RbMnInI4 in P21/m was studied in r2SCAN+U+rVV10, where its formation enthalpy equals -0.97 eV/atom.
the lanthanum cobalt rhodium silicide La$_{2}$CoRhSi$_{4}$ in Amm2, No. 38 was studied in r2SCAN meta-GGA, where its formation enthalpy equals -0.84 eV/atom.
Within r2SCAN+U, the lithium manganese chloride Li$_{3}$Mn$_{2}$Cl$_{7}$ in Cmc2$_{1}$, No. 36 is found to have a formation enthalpy of -1.82 eV/atom.
Within r2SCAN+rVV10, ZnSr$_{2}$SbAs in Cmc2$_{1}$, No. 36 is found to have a formation enthalpy of -1.06 eV/atom.
Within r2SCAN+rVV10, the copper gold indium telluride CuAuIn$_{2}$Te$_{4}$ in I$\bar{4}$2m, No. 121 is found to have a formation enthalpy of -0.29 eV/atom.
Within r2SCAN meta-GGA, EuPd2Sn2 in P4/nmm is found to have a formation enthalpy of -0.76 eV/atom.
Within r2SCAN meta-GGA, Lu5In3 in P63/mcm is found to have a formation enthalpy of -0.45 eV/atom.
Os$_{2}$TbLaP$_{2}$O$_{2}$ in P4mm, No. 99 was studied in r2SCAN meta-GGA, where its formation enthalpy equals -2.08 eV/atom.
Within r2SCAN+rVV10, C$_{11}$H$_{8}$N$_{2}$ in Cc, No. 9 is found to have a formation enthalpy of 0.00 eV/atom.
Zr$_{5}$Ru$_{4}$Zn intermetallic in P4/mmm, No. 123 was studied in r2SCAN meta-GGA, where its formation enthalpy equals -0.63 eV/atom.
Within r2SCAN+rVV10, the scandium zirconium antimonide ScZrSb$_{2}$ in I4$_{1}$/amd, No. 141 is found to have a formation enthalpy of -0.93 eV/atom.
Within r2SCAN meta-GGA, the magnesium cadmium phosphide Mg$_{2}$CdP$_{2}$ in P3m1, No. 156 is found to have a formation enthalpy of -0.56 eV/atom.
Within r2SCAN meta-GGA, the lanthanum platinum boride La$_{3}$Pt$_{7}$B$_{2}$ in R$\bar{3}$m, No. 166 is found to have a formation enthalpy of -0.97 eV/atom.
Within r2SCAN meta-GGA, V$_{6}$Mo$_{5}$Rh intermetallic in Immm, No. 71 is found to have a formation enthalpy of -0.22 eV/atom.
Within r2SCAN meta-GGA, LaPdCu intermetallic in P$\bar{6}$m2, No. 187 is found to have a formation enthalpy of -0.56 eV/atom.
the copper osmium fluoride CuOsF$_{7}$ in Imma, No. 74 was studied in r2SCAN+U, where its formation enthalpy equals -1.96 eV/atom.